HSE06 ΔSCF run on interface model of orthorhombic Hf₀.₅Zr₀.₅O₂(100) on a-SiO₂, Zr atom (bonded to 6 O at 1.99 to 2.61 Å and 1 Cl at 3.13 Å; bonded to the added Cl; 1.5 Å into the orthorhombic Hf0.5Zr0.5O2 from the interface) at an O vacancy with added Cl (charge +3; 0.5 Å into the amorphous SiO2 from the interface) in a stack (remark: atoms' shifts narrowly missed their lab check; one small model of the interface; the alloy is an ordered stand-in) finished: core-level Zr 3d binding-energy shift (relative to the same atom without the defect) = 0.74 eV